{"compound": "Bi2O2Se (101)/BaH2 (100) interface", "method": "r2SCAN+rVV10 with HSE06 band edges", "electron barrier from BaH2 into Bi2O2Se [eV]": -2.37}
{"compound": "Pb2ZrTiO6 (110) [perovskite (100)]/NiO (100) interface", "method": "r2SCAN+rVV10 with HSE06 band edges", "remark": "this method missed its lab check", "electron barrier from NiO into Pb2ZrTiO6 [eV]": -1.84}